r2SCAN with the coupling to phonons run on tantalum niobium germanide TaNb₂Ge (P4₂/mmc) finished: Sommerfeld coefficient γ in r2SCAN = 24.16 mJ/(mol K²)
phonons alone in r2SCAN, at 300 K run on Zr2TcIn (P4/mmm) finished: mean free path of electrons at 300 K = 12.3 nm
PBEsol, Reuss's bound at 300 K run on lanthanum ruthenium silicide LaRuSi₃ (I4mm) finished: Reuss bulk modulus at 300 K by PBEsol = 121 GPa
rev-vdW-DF2 run on strontium bismuth indium oxide Sr₂BiInO₆ (R-3) finished: formation energy = -2.07 eV/atom
r2SCAN+rVV10 run on lutetium tin germanide Lu₃Sn₂Ge₃ (Cmcm) finished: formation energy = -0.68 eV/atom
r2SCAN+rVV10 run on cesium cadmium hydride Cs₂CdH₄ (I4/mmm) finished: formation energy = -0.20 eV/atom
r²SCAN run on Tm2CuNiO6 (R3) finished: volume = 10.5 Å³/atom
r2SCAN+rVV10 run on BaBeS2 (I-4m2) finished: volume = 20.6 Å³/atom
HSE06 run on LiZnAlO3 (C2/m) finished: net magnetic moment = 0.00 μB/atom
r²SCAN run on SmSI-type hafnium nitride chloride finished: mean electron effective mass = 0.88 m_e
HSE06 with spin-orbit coupling run on silver mercury gallium telluride AgHg₂GaTe₄ (Cm) finished: share of the conduction edge's spins on one axis in HSE06 = 60 %, spin splitting at the conduction edge in HSE06 = 3 meV, Rashba coefficient of the conduction edge in HSE06 = 0.76 eV Å, overall share of the conduction edge's spins on one axis in HSE06 = 60 %
r2SCAN+rVV10 run on CrWHS₄ (P3m1) finished: largest atomic moment = 2.48 μB, magnetisation = 0.00 T, lead of parallel spins over the best other order = -52.6 meV per magnetic atom
r²SCAN run on YbAl2Ge2 (P-3m1) finished: net magnetic moment = 0.00 μB/atom
PBEsol run on NiGeSe (F-43m) finished: net magnetic moment = 0.00 μB/atom
r²SCAN run on Ti-Sn compound Ti₂Sn (P2₁/m) finished: density = 6.15 g/cm³, cohesive energy = 4.55 eV/atom, states at Fermi level = 0.282 per eV per atom
r2SCAN+rVV10 run on BiSBr (bismuth sulfobromide) (Pnma) finished: density = 6.10 g/cm³, energy above competing phases = 16 meV/atom, cohesive energy = 3.01 eV/atom; vs observed: density 6.83 g/cm³ (298 K, X-ray)